First-principles data

compound & space group & system & functional & E$_{surf}$ [J m-2] \\
\hline
Y2PTe & P63/mmc & (11-20) surface, 8.1 Å film & PBEsol & 1.23 \\
Ni$_{2}$RhSc$_{3}$Sn$_{3}$(10-10) & P-62m & 6.3 Å thick film & r2SCAN & 1.62 \\